Calculated properties

DD-r2SCAN gives P on the O site (P(O)) in α-quartz SiO2 (lowest-energy configuration for each charge state) (remark: not checked against measurements) a lowest principal elastic dipole moment at charge -1 and EF = Ev (positive sign: defect expands the lattice) of 2.0 eV, an elastic dipole P_mid (intermediate eigenvalue, positive for outward expansion of the crystal), charge -1, EF = VBM of 5.7 eV and a maximum eigenvalue of the elastic dipole tensor Pij for q = -1 and EF = E_VBM (positive = expansive) of 12.9 eV.